Calculations on niobium cluster (n = 6) on a bare GaAs(110) substrate (most stable isomer not lying flat on the surface) with r2SCAN+rVV10 (remark: an atom lies within the surface) yield a shortest Nb-Nb distance within the cluster of 2.50 Å, a shortest distance to a surface As atom of 2.56 Å, a net Bader charge on the cluster of 3.79 e, a net Hirshfeld spin moment on the cluster of 0.2 μB and an adhesion energy against the free cluster frozen in this shape (positive if bound) of 13.14 eV.

With r2SCAN+rVV10, we obtain for Nb_5 on hydroxylated monoclinic HfO2(-111), terminal OH density 2.3 nm⁻², bridging OH density 2.3 nm⁻² (most stable isomer not lying flat on the surface) a shortest Nb-Nb distance within the cluster of 2.43 Å, a shortest distance to a surface O atom of 2.15 Å, a net Bader charge on the cluster of 1.07 e, a net Hirshfeld spin moment on the cluster of 0.5 μB and an adhesion energy against the free cluster frozen in this shape (positive if bound) of 6.55 eV.